Crystal; Space group; Case; Method; Result
SrHoNiH₅; P2₁/m, monoclinic; gap: HSE06, wavelength: 193, period: 100, width: 30, height: 120; Meep, on r²SCAN with the gap of HSE06; "193 nm extinction ratio as a wire-grid polarizer 34.4 dB; transmittance of the wire-grid polariser at a wavelength of 193 nm 35 %"
NbTe₃I; C2/c, monoclinic; temperature: 600, bands: hse06, doping: 19; r²SCAN's bands fitted to HSE06's (with spin-orbit coupling); band gap (+) or band overlap (−) of the band structure used, in HSE06 with SOC 0.97 eV
Ca3HgTi4O12; P21/m; gap: own, wavelength: 589, thickness: 500; r²SCAN with independent particles and r²SCANh's gap, at long wavelengths; "index of refraction n(λ → ∞) at the independent-particle level 2.33; independent-particle birefringence Δn in the long-wavelength limit 0.039"
BeSiS₃; I-42d, tetragonal; bands: hse06, direction: fastest, kelvin: 300, field: 20, length: 50; ensemble Monte Carlo (on r²SCAN's valleys corrected by HSE06); MC-simulated electron mobility μn along the applied field 340 cm² V⁻¹ s⁻¹
BaCoN; Pnma; -; r2SCAN; volume per atom 20.7 Å^3/atom
Eu₃Ta₂O₈; I4₁/a, tetragonal; -; r2SCAN; "G 52 GPa; elastic modulus 138 GPa"
TiW₃Re₂; P-3m1, trigonal; -; r2SCAN; "ratio of the second-largest to the largest principal plasma energy 0.95; solar absorption efficiency of a flat surface 38 %; daylight transmittance at a film thickness of 10 nm 18 %; plasmonic FOM (−Re ε/Im ε) at 633 nm 0.00; R(633 nm) 54 %; 633 nm reflectivity contrast between light polarizations 3 points"
AgTe₅; Cmcm, orthorhombic; -; PBEsol; resistivity of a square wire of width 8 nm at room temperature 34.7 μΩ·cm
MgCdO₂; R-3m, rhombohedral; -; r²SCANh; "ε∞ 3.96; frequency of the lowest-lying optic mode at the zone centre 165 cm⁻¹; top of the phonon spectrum at Γ with the LO–TO correction applied 615 cm⁻¹"
Mg₂NiO₃; P6₃/mmc, hexagonal; -; r²SCAN+U; B0 179 GPa
Mo₃O₇F₂; Cmcm, orthorhombic; -; r2SCAN; B0 191 GPa
HfZr₂TiPt₄; Pmm2, orthorhombic; -; r2SCAN; formation energy -1.13 eV/atom